Computed values

formula & theory & remark & result \\
\hline
isolated Fe adatom at the A-type step (square microfacet) of Ag(111) & transition-state theory on r²SCAN+rVV10 & this method missed its lab check on barriers; only a scale, as the barrier is under 3 kT & k$_{terrace}$ per path for hopping (T = 100 °C) 1.4e+11 s⁻¹; k$_{terrace}$ per path for hopping (T = 250 °C) 3e+11 s⁻¹; k$_{terrace}$ per path for hopping (T = 400 °C) 4.6e+11 s⁻¹ \\
adsorbed Al monomer at a type-B step (triangular microfacet) on Hf(0001) & transition-state theory on PBEsol & the same calculation in r2SCAN+rVV10 missed its lab check on barriers & k$_{terrace}$ per path for hopping (T = 25 °C) 1.1e+08 s⁻¹; k$_{terrace}$ per path for hopping (T = 100 °C) 9.4e+08 s⁻¹; k$_{terrace}$ per path for hopping (T = 250 °C) 1.1e+10 s⁻¹; k$_{terrace}$ per path for hopping (T = 400 °C) 4.4e+10 s⁻¹ \\